1. a-InGaZnO4 obtained at a quenching rate of 270 K ps⁻¹, In atom (neighbours O at 2.06, 2.07, 2.13, 2.16 and 2.24 Å; nearest metal Zn at 2.87 Å; 7.41 Å from the defect) at an O vacancy holding one H (charge 0; as H on metal; the missing O was bonded to 2 In and 2 Zn; nearest metals Zn at 1.7 Å, Zn at 1.7 Å, In at 2.7 Å, Ga at 3.0 Å and In at 3.2 Å): LAK on r2SCAN geometries (remark: not checked against measurements; a learned potential made the glass; the structure isn't a minimum in HSE06; it may ionize in a larger cell; the isotropic part lacks core polarization; this form is never the stable one in HSE06) isotropic ¹¹⁵In hyperfine coupling 95.0 MHz, principal ¹¹⁵In hyperfine value (smallest in size) 91.0 MHz, principal ¹¹⁵In hyperfine value (middle in size) 92.0 MHz, principal ¹¹⁵In hyperfine value (largest in size) 103 MHz